Simulation summary

Ba1 Pt2 Sn2 (P21/m) by DFT-r2SCAN → elastic stiffness C44 26.8 GPa, elastic stiffness C25 -6.0 GPa, elastic stiffness C35 2.2 GPa
ordered MgZr0.5Ti0.5 (P4mm) by DFT-r2SCAN → elastic stiffness C12 1.5 GPa, elastic stiffness C66 4.1 GPa
Al1 Cu2 Se4 Sn1 (I-42m) by DFT-r2SCAN → elastic stiffness C66 0.7 GPa
Pt5Au (P4/mmm) by DFT-r2SCAN → elastic stiffness C44 61.8 GPa
Ca1 Pt1 Zn11 (C2/m) by DFT-r2SCAN → elastic stiffness C46 1.7 GPa
Fe1 Si2 (C2/m) by DFT-r2SCAN → elastic stiffness C22 240 GPa
Cr1 Mn2 Si1 (Fm-3m) by DFT-r2SCAN (remark: elastically unstable) → elastic stiffness C11 10.0 GPa, elastic stiffness C44 40.9 GPa
Ca2 Cu1 Si3 Zn4 (P-4m2) by DFT-r2SCAN → elastic stiffness C44 22.3 GPa
Cr3 Mn1 (Immm) by DFT-r2SCAN (remark: elastically unstable) → elastic stiffness C44 -22.8 GPa
Au1 Ba2 Ge3 Zn4 (P-4m2) by DFT-r2SCAN → elastic stiffness C12 31.3 GPa, elastic stiffness C44 14.5 GPa
Ga2 La1 Pd1 Si1 (Imm2) by DFT-r2SCAN → elastic stiffness C44 44.2 GPa, elastic stiffness C55 33.3 GPa